First-principles data

HgMg5Se2Te4 (No. 156) by PBEsol => electron effective mass 0.11 m0
In2GaAlSb4 (P-4m2), +3% uniaxial strain along [001], other dimensions held by r²SCAN => E_strain 6.486 meV/atom, uniaxial stress (+ tensile, − compressive) 2.158 GPa
GeN4Si2 (No. 9), -2% (001) biaxial strain by MACE-MPA-0 (machine-learned potential) => volume per atom 10.1 Å³/atom
GaB2N2P (Cm) by PBEsol => formation energy per atom -0.40 eV atom⁻¹
SSeW, nanosheet by PBE (remark: doubtful) => IP 5.78 eV
Fe4Co5Pt (Cmmm) by LDA (remark: doubtful) => electronic density of states near the Fermi level (within about 0.2 eV) 2.133 states/eV per atom, spin polarisation of the electronic states near the Fermi level -1.00 %, maximum local spin moment 2.479 μB
AgIn2 (I4/mmm), at 1 GPa by PBE => electronic density of states near the Fermi level (within about 0.2 eV) 0.431 states/eV per atom, mean magnitude of the group velocity on the Fermi surface 11.54 10⁵ m/s
Cu3PS4 (No. 6) by rSCAN => electronic density of states near the Fermi level (within about 0.4 eV) 0.422 states/eV per atom
ordered Mg0.75Zn0.25O (No. 166), at 9 GPa by PBE => computed direct band gap 3.727 eV
γ-CuTi (No. 129), +1% (100) biaxial strain by PBEsol => computed bandgap energy 0.00 eV
NbPtS4 (No. 10) by r²SCAN+D3(BJ) => volume per atom 19.7 Å³/atom
InSn (No. 194) by AM05 => formation energy per atom 0.10 eV atom⁻¹